Simulation summary

* aqueous cleavage of the Ti-N bond of Ti(OOH)(OH)2-NHTi(OH)3 (a cluster model of titanium nitride in peroxide) by HCl, 3 extra explicit H2O, [preassociated etchant] = 1 M, via initial coordination of the entering group to the metal: LC-ωPBE-D3(BJ)/SMD//B3LYP-D4 (remark: this method missed its lab check; the metal has fewer neighbors than in many solids, so may react far more easily than its film; the metal may hold too few waters; ωB97M-V's barriers on metals are below measured ones; forms with a further bridge, which can be much lower, were left out) ΔG‡ at 25 °C (maximum rise in G from the reactants or any prior minimum) 40.5 kJ mol⁻¹, lg(k/s⁻¹) per bond from Eyring theory at 25 °C and c(preassociated etchant) = 1 mol/L 5.7
* aqueous cleavage of the Sn-O bond of Sn(CH3)(OH)2-OSn(OH)2CH3 (a cluster model of a tin-oxo resist) by HF with H3O⁺, explicit solvation by 3 further H2O, 1 mol/L etchant with its constituents already together, a pathway other than the lowest identified, initiated by coordination of the new group to the metal: PBE0-D3(BJ)/SMD//B3LYP-D4 (remark: this method missed its lab check; the metal has fewer neighbors than in many solids, so may react far more easily than its film; the metal may hold too few waters; ωB97M-V's barriers on metals are below measured ones; forms with a further bridge, which can be much lower, were left out) ΔG‡ at 25 °C (maximum rise in G from the reactants or any prior minimum) 40.4 kJ mol⁻¹
* Si–Si oxidation by HO2⁻(aq) in silicon modeled as the SiH(SiH3)F-SiH3 cluster, with 3 more explicit water molecules and 1 mol dm⁻³ etchant, oxidation in more than one step, not the most favourable route found: DLPNO-CCSD(T)/CBS//B3LYP-D4 plus ωB97M-V/SMD solvation (remark: this method missed its lab check; rough, as a constrained structure stands in for a saddle) ΔG‡ at 25 °C (maximum rise in G from the reactants or any prior minimum) 40.9 kJ mol⁻¹
* the aqueous cleavage of the Si-N bond of Si(NH2)2F-NHSiH3 (a cluster model of silicon nitride) by F⁻ with NH4⁺, 3 further explicit waters, etchant at 1 mol/L, its parts already together, associative path: PBE0-D3(BJ)/SMD//B3LYP-D4 (remark: this method missed its lab check; probably overstates the barrier, as another protonated group would leave first; ωB97M-V's Si-N barriers are far below those from measured etch rates) Gibbs free energy barrier at 25 °C (largest rise from the reactants or any preceding minimum, including off-path minima) 40.7 kJ mol⁻¹, lg(k/s⁻¹) per bond from Eyring theory at 25 °C and c(preassociated etchant) = 1 mol/L 5.7
* reaction of NH3 with Sn(OH)3–OSn(OH)3 (model compound for SnO2) that cleaves the Sn–O linkage in aqueous solution, 3 additional explicit H₂O, etchant at 1 mol L⁻¹, path starting with binding of the new group at the metal center: ωB97M-V/C-PCM//B3LYP-D4 (remark: this method missed its lab check; the metal has fewer neighbors than in many solids, so may react far more easily than its film; the metal may hold too few waters; ωB97M-V's barriers on metals are below measured ones; forms with a further bridge, which can be much lower, were left out) ΔG‡ at 25 °C (maximum rise in G from the reactants or any prior minimum) 59.5 kJ mol⁻¹, log10 of the Eyring rate constant per bond (s⁻¹) at 25 °C and 1 M etchant 2.4
* the aqueous cleavage of the Ta-O bond of TaO(OH)2-OTaO(OH)2 (a cluster model of Ta2O5) by H2PO4⁻, 3 further explicit waters, etchant at 1 mol/L, a path on which the metal first binds the new group: ωB97M-V/SMD//B3LYP-D4 (remark: this method missed its lab check; rough, as its top isn't a saddle; the metal has fewer neighbors than in many solids, so may react far more easily than its film; the metal may hold too few waters; ωB97M-V's barriers on metals are below measured ones; forms with a further bridge, which can be much lower, were left out) ΔG‡ at 25 °C (maximum rise in G from the reactants or any prior minimum) 56.7 kJ mol⁻¹, log10 of the Eyring rate constant per bond (s⁻¹) at 25 °C and 1 M etchant 2.9
* Ge-H scission by F⁻(aq) (SiGe model cluster: GeH(SiH3)(OH)-H), 3 additional explicit water molecules, 1 M etchant, associative pathway, not the lowest path found: r2SCAN-D4/SMD//B3LYP-D4 (remark: this method missed its lab check; rough, as a constrained structure stands in for a saddle; ωB97M-V's barriers for Ge and SiGe are far above those from measured etch rates) ΔG‡ at 25 °C (maximum rise in G from the reactants or any prior minimum) 124.1 kJ mol⁻¹
* aqueous cleavage of the Si-O bond of Si(CH2Cl)(OH)2-OSiH3 (a cluster model of a low-k film or a silane's monolayer) by acid hydrolysis with H3O⁺, extra explicit waters: 3, etchant: 1 M, mechanism: associative: ωB97M-V/C-PCM//B3LYP-D4 (remark: this method missed its lab check; probably too high, as the hydronium must stay beside the bond) ΔG‡ at 25 °C (maximum rise in G from the reactants or any prior minimum) 92.8 kJ mol⁻¹, log10 of the Eyring rate constant per bond (s⁻¹) at 25 °C and 1 M etchant -3.5